First-principles data

Co₂LiF₆ (space group P4₂/mnm, #136) was studied in r2SCAN, where its calculated density equals 4.12 g/cc, its energy above the convex hull of competing phases equals 8 meV/atom and its cohesive energy per atom equals 4.27 eV/atom. FeCaOSe (space group Pnma, #62) was studied in r2SCAN, where its magnetic moment equals 0.00 μB per atom. Within PBE, rhombohedral GdOF is found to have a maximum local magnetic moment of 6.80 μ_B, a volume magnetization μ_0M of 0.00 T and an energy advantage of parallel spin alignment over the best alternative arrangement of -4.2 meV per magnetic atom. Within PBE, TaHfInO₆ (space group P4₂nm, #102) is found to have an E_f of -2.68 eV/atom. Al₂Pa (space group Fd-3m, #227) was studied in r2SCAN, where its E_f equals -0.33 eV/atom. MgCrF3 (space group Pm-3m) was studied in r2SCAN, where its magnetic moment equals 1.00 μB per atom. Within r2SCAN+rVV10, I₂O₅ (space group Fdd2, #43) is found to have a calculated density of 5.09 g/cc, an energy above the convex hull of competing phases of 75 meV/atom and a cohesive energy per atom of 2.66 eV/atom. When I2O5 (P21/c) is measured, the density is 4.98 g/cm³ (298 K). Th₄Y₂O₁₁ (space group Cm, #8) was studied in r2SCAN, where its E_f equals -4.04 eV/atom.